Th6Mn23-type Hf6Co23: theory against experiment

### Net moment
| source | value | notes |
|---|---|---|
| r2SCAN+rVV10 | 1.141 μB/atom | calculated |
| r²SCAN | 1.15 μB/atom | calculated |
| experiment | 0.523 μB | saturation moment per atom, Th6Mn23 type |